Simulation summary

[DFT (PBEsol)] Cs₅AgCl₄ (I4/mmm), on the lattice of Cs5AgBr4: wavenumber of the lowest-lying optical phonon at the Brillouin zone centre (negative if imaginary) = 17.55 cm⁻¹, ε∞ (isotropic average) = 2.887, n_avg (long-wavelength limit, mean over directions) = 1.699
[DFT (PBEsol)] GaBNSb (P3m1): wavenumber of the lowest-lying optical phonon at the Brillouin zone centre (negative if imaginary) = 65.58 cm⁻¹, 300 K lattice-scattering resistivity in the basal plane = 33.62 μΩ·cm, phonon resistivity ρph parallel to c at room temperature = 80.90 μΩ·cm, EPC constant λ = 0.321, electron mean free path (EMFP) at room temperature = 10.03 nm
[DFT (PBEsol)] MgCdSSe (Pmc2₁): wavenumber of the lowest-lying optical phonon at the Brillouin zone centre (negative if imaginary) = 40.34 cm⁻¹, ε∞ (isotropic average) = 5.449, n_avg (long-wavelength limit, mean over directions) = 2.334
[DFT (r2SCAN)] KY₂NbO₆ (C2/m), on the lattice of KLa2NbO6: wavenumber of the lowest-lying optical phonon at the Brillouin zone centre (negative if imaginary) = -47.41 cm⁻¹
[DFT (PBEsol)] Sn₂ClF₅ (I4mm): wavenumber of the lowest-lying optical phonon at the Brillouin zone centre (negative if imaginary) = -42.94 cm⁻¹, ε∞ (isotropic average) = 2.914, n_avg (long-wavelength limit, mean over directions) = 1.707, double refraction (ne − no) = 0.188
[SG4] Zr₂InZn (P4/mmm): wavenumber of the lowest-lying optical phonon at the Brillouin zone centre (negative if imaginary) = 100.5 cm⁻¹
[SevenNet-l3i5 (machine-learned potential)] Ba₃Hf₂ZrO₉ (Cmmm): wavenumber of the lowest-lying optical phonon at the Brillouin zone centre (negative if imaginary) = 74.01 cm⁻¹
[PET-OMat-S (machine-learned potential)] Ga₂AlAsSb₂ (P3m1): wavenumber of the lowest-lying optical phonon at the Brillouin zone centre (negative if imaginary) = 41.81 cm⁻¹
[DFT (r2SCAN)] GaAl₃N₄ (C2/m), -1% biaxial strain in the (001) plane: wavenumber of the lowest-lying optical phonon at the Brillouin zone centre (negative if imaginary) = 214.1 cm⁻¹, Tr(κL)/3 at room temperature = 29.82 W/mK, directionally averaged lattice thermal conductivity at room temperature without isotope scattering = 30.06 W/mK
[hybrid DFT (HSE06)] NaAg₄Br₅ (I4/mmm), +1.6% biaxial strain in the (001) plane: wavenumber of the lowest-lying optical phonon at the Brillouin zone centre (negative if imaginary) = 20.47 cm⁻¹
[DFT (PBEsol)] Cu3PtGa4 (P4/mmm): wavenumber of the lowest-lying optical phonon at the Brillouin zone centre (negative if imaginary) = 19.62 cm⁻¹
[r2SCAN+rVV10] Ge2TeSe6 (C2/m), on the lattice of Sn2TeSe6: wavenumber of the lowest-lying optical phonon at the Brillouin zone centre (negative if imaginary) = 46.07 cm⁻¹
[HSE03] BaMgAg₂ (R-3m): wavenumber of the lowest-lying optical phonon at the Brillouin zone centre (negative if imaginary) = 61.71 cm⁻¹
[DFT (PBEsol)] KAuTe (P63/mmc): wavenumber of the lowest-lying optical phonon at the Brillouin zone centre (negative if imaginary) = 29.17 cm⁻¹
[DFT (PBEsol)] InGa₃Sb₂As₂ (P3m1) (remark: metallic, and in good metals electrons carry most of the heat; the lattice part leaves out scattering by electrons, so may be too high): wavenumber of the lowest-lying optical phonon at the Brillouin zone centre (negative if imaginary) = 35.55 cm⁻¹, Tr(κL)/3 at room temperature = 14.73 W/mK, lattice thermal conductivity perpendicular to the c axis at room temperature = 15.40 W/mK, phonon thermal conductivity along the c-axis at room temperature = 13.38 W/mK, directionally averaged lattice thermal conductivity at room temperature without isotope scattering = 14.88 W/mK
[PET-OMAD-S (machine-learned potential)] In₂Ga₂PAs₃ (R3m): wavenumber of the lowest-lying optical phonon at the Brillouin zone centre (negative if imaginary) = 35.40 cm⁻¹
[SevenNet-l3i5 (machine-learned potential)] ZrTiMo₂N₄ (Pmmm): wavenumber of the lowest-lying optical phonon at the Brillouin zone centre (negative if imaginary) = -282.6 cm⁻¹
[DFT (r2SCAN)] ScV5 (Cmmm): wavenumber of the lowest-lying optical phonon at the Brillouin zone centre (negative if imaginary) = 95.68 cm⁻¹
[DFT (r2SCAN)] Sc₂HfCu (P4/mmm), -1% uniaxial strain along [001]: wavenumber of the lowest-lying optical phonon at the Brillouin zone centre (negative if imaginary) = 103.2 cm⁻¹
[MACE-MPA-0 (machine-learned potential)] Nb₂Pt₃ (Immm): wavenumber of the lowest-lying optical phonon at the Brillouin zone centre (negative if imaginary) = 69.20 cm⁻¹
[DFT (PBEsol)] RuCu₅ (R32): wavenumber of the lowest-lying optical phonon at the Brillouin zone centre (negative if imaginary) = 106.6 cm⁻¹, 300 K lattice-scattering resistivity in the basal plane = 19.46 μΩ·cm, phonon resistivity ρph parallel to c at room temperature = 27.10 μΩ·cm, EPC constant λ = 0.164, electron mean free path (EMFP) at room temperature = 6.948 nm
[PBEsol+D3(BJ)] AgI (P-3m1): wavenumber of the lowest-lying optical phonon at the Brillouin zone centre (negative if imaginary) = 51.30 cm⁻¹
[DFT (r2SCAN)] Cd2Pb3S3Se2 (Imm2): wavenumber of the lowest-lying optical phonon at the Brillouin zone centre (negative if imaginary) = -41.93 cm⁻¹
[SevenNet-l3i5 (machine-learned potential)] Cd₂SSe (I4₁/amd), at 2 GPa: wavenumber of the lowest-lying optical phonon at the Brillouin zone centre (negative if imaginary) = 38.94 cm⁻¹
[PET-OMat-S+D3(BJ) (machine-learned potential)] HfS₃ (P2₁/m): wavenumber of the lowest-lying optical phonon at the Brillouin zone centre (negative if imaginary) = 66.32 cm⁻¹
[DFT (PBEsol)] Y₂LuAlO₆ (R-3), +1% biaxial strain in the (10-10) plane: wavenumber of the lowest-lying optical phonon at the Brillouin zone centre (negative if imaginary) = 133.5 cm⁻¹, ε∞ (isotropic average) = 4.301, n_avg (long-wavelength limit, mean over directions) = 2.074
[PET-OMAD-S (machine-learned potential)] TaNbAsSb (Pmm2): wavenumber of the lowest-lying optical phonon at the Brillouin zone centre (negative if imaginary) = 52.13 cm⁻¹
[DFT (LDA)] In₂SrF₄ (I4/mmm): wavenumber of the lowest-lying optical phonon at the Brillouin zone centre (negative if imaginary) = 62.86 cm⁻¹, ε∞ (isotropic average) = 5.854, n_avg (long-wavelength limit, mean over directions) = 2.419
[SevenNet-l3i5 (machine-learned potential)] ZnInAlSeTe₃ (P1): wavenumber of the lowest-lying optical phonon at the Brillouin zone centre (negative if imaginary) = 57.96 cm⁻¹
[DFT (PBEsol)] SnGeSi₄ (P3m1): wavenumber of the lowest-lying optical phonon at the Brillouin zone centre (negative if imaginary) = 56.29 cm⁻¹
[DFT (r2SCAN)] BeZn₄S₄Te (R3m), -3.6% uniaxial strain along [11-20], other dimensions held: wavenumber of the lowest-lying optical phonon at the Brillouin zone centre (negative if imaginary) = 35.44 cm⁻¹
[PET-OMAD-S (machine-learned potential)] Sr2PtZn (R3m): wavenumber of the lowest-lying optical phonon at the Brillouin zone centre (negative if imaginary) = 80.40 cm⁻¹